HfPtGe in P31m
functional: HSE06 hybrid DFT
remark: doubtful: the cell's symmetry or starting geometry may have kept it from a lower structure
density of states within about 0.4 eV of the Fermi level: 0.278 states/eV per atom

CaPtAs in I4_1md, silicon incorporated on the arsenic sublattice (site 1 of 3), 16.7% Si
functional: mBEEF
density of states within about 0.4 eV of the Fermi level: 0.403 states/eV per atom

L12 Ni3Ge, antimony incorporated on the nickel sublattice, 8.33% Sb
functional: HISS
density of states within about 0.4 eV of the Fermi level: 0.374 states/eV per atom

Ta6W5Mo in Immm
functional: HISS
density of states within about 0.4 eV of the Fermi level: 0.646 states/eV per atom

A15 Cr3Ir
functional: DFT (PBEsol)
density of states within about 0.4 eV of the Fermi level: 1.350 states/eV per atom

ordered Ta0.4Nb0.6Ru in P2/m
functional: TM
density of states within about 0.4 eV of the Fermi level: 0.602 states/eV per atom

Ru5Si3 in Pbam, Sn substituting for Ru (next to 8 Ru and 6 Si), 1 in 20
functional: MS-PBEl
density of states within about 0.4 eV of the Fermi level: 0.555 states/eV per atom

Hf5CrN6 in P2/m, neutral hafnium vacancy (site 1 of 3), 24-atom cell
functional: DFT (PBEsol)
density of states within about 0.4 eV of the Fermi level: 0.280 states/eV per atom
spin polarisation near the Fermi level: -9.10 %
net spin moment of the cell: 3.919 μB
largest spin moment on one atom: 1.912 μB

FeIr3 in Pm-3m, tin incorporated on the iron sublattice, 1 in 8
functional: DFT (PBEsol)
remark: doubtful: differences from other cells or methods may come from unequal k-meshes, smearings or other settings
density of states within about 0.4 eV of the Fermi level: 1.136 states/eV per atom
spin polarisation near the Fermi level: 9.06 %
net spin moment of the cell: 2.05 μB
largest spin moment on one atom: 2.400 μB

Ta2Pt9Ni in P4/mmm
functional: r2SCAN meta-GGA
density of states within about 0.4 eV of the Fermi level: 0.496 states/eV per atom
spin polarisation near the Fermi level: -30.65 %
largest spin moment on one atom: 1.096 μB

B2 CoSi, rhenium incorporated on the cobalt sublattice, 1 in 16
functional: HSE06 hybrid DFT
density of states within about 0.4 eV of the Fermi level: 0.127 states/eV per atom
spin polarisation near the Fermi level: 41.38 %
net spin moment of the cell: 13.57 μB
largest spin moment on one atom: 1.101 μB

Y2RuFeSi2 in P-4m2
functional: HSEsol
density of states within about 0.4 eV of the Fermi level: 0.483 states/eV per atom